First-principles data

HgSeTeZn (space group P3m1) was studied in SevenNet-l3i5 (machine-learned potential), where its V/N equals 30.1 A^3/atom. CeCdPO (space group R-3m) was studied in BEEF-vdW (remark: doubtful: it includes the strain energy of another functional's geometry), where its heat of formation equals -1.71 eV atom⁻¹. NW (space group P6₃/mmc) was studied in MS2, where its density of states within about 0.2 eV of the Fermi energy equals 0.508 states/eV per atom. C₁₀H₂CuF₁₂O₄ (space group P-1) (under 1 GPa) was studied in rVV10, where its largest atomic spin magnetic moment equals 0.592 μ_B. PdScSn (space group P-62m) was studied in v2-sregTM, where its density of states within about 0.2 eV of the Fermi energy equals 0.352 states/eV per atom. epsilon-Ag₃Sn (-1% (100) biaxial strain) was studied in HISS, where its density of states within about 0.2 eV of the Fermi energy equals 0.199 states/eV per atom. CN (space group P-6m2) was studied in DFT-r2SCAN, where its ρ_calc equals 3.580 g cm⁻³, its average nearest-neighbor distance ⟨dNN⟩ equals 1.829 Å, its a-axis lattice constant equals 2.455 Å, its cell length c equals 2.313 Å and its d_min(C–any atom) equals 1.829 Å. Pd10InHgSe2 (space group I4/mmm) was studied in MS2, where its density of states within about 0.4 eV of the Fermi energy equals 0.353 states/eV per atom.